Computed values

1. H$_6$CdI$_2$C$_2$N$_2$O$_2$ [P$\bar{1}$, No. 2], Si incorporated on the C sublattice, 1/4 substitution: r2SCAN+D3(BJ) mean dopant–nearest-neighbour distance 1.465 Å, lattice volume change on a per-atom basis 2.221 %
2. Ba$_3$Ti$_2$SnO$_9$ (barium titanium tin oxide) [Cmm2, No. 35], neutral missing Ti atom, 30-atom simulation cell: SCAN0 calculated HOMO-LUMO gap 2.321 eV, total magnetic moment per cell 4 μB, maximum spin magnetic moment on a single atom 0.720 μB
3. Cr$_2$NbMoN$_4$ (chromium niobium molybdenum nitride) [P3m1, No. 156]: DFT (PBEsol) density of states N(E) averaged over approximately E$_F$ ± 0.2 eV 0.489 states/eV per atom, G$_H$ 231.0 GPa, Hill Young's modulus E$_H$ 570.9 GPa, elastic constant C$_{11}$ 622.0 GPa, elastic constant C$_{12}$ 198.4 GPa, elastic constant C$_{13}$ 199.8 GPa
4. Fe$_2$NiP (iron nickel phosphide) [P1, No. 1], Os incorporated on the Fe sublattice (next to 7 Fe, 3 Ni and 4 P), 1/16 substitution: r2SCAN meta-GGA unit-cell edge length a 4.424 Å, lattice parameter b 6.744 Å, lattice constant c 6.754 Å, doped-site bond distance d$_{avg}$, averaged over the 14 nearest neighbours 2.642 Å, lattice volume change on a per-atom basis 1.426 %
5. cubic zirconium mononitride, O incorporated on the N sublattice, 1/16 substitution: DFT-LDA density of states N(E) averaged over approximately E$_F$ ± 0.4 eV 0.322 states/eV per atom
6. SrCaMgPAs [Cmc2$_1$, No. 36], neutral missing Ca atom, 60-atom supercell, referenced to the pure elements: DFT-LDA (remark: doubtful: it includes the strain energy of another functional's geometry) E$_{form}$ 4.53 eV
7. intermetallic Ti$_5$In$_2$Sn [I4/mmm, No. 139], neutral missing Sn atom, 40-atom simulation cell: DFT-LDA density of states N(E) averaged over approximately E$_F$ ± 0.4 eV 1.144 states/eV per atom
8. intermetallic PdAl, (110)-cut slab, around 10 angstroms thick, outermost aluminum swapped out for gallium: HSE06 hybrid DFT calculated electronic band gap 0.00 eV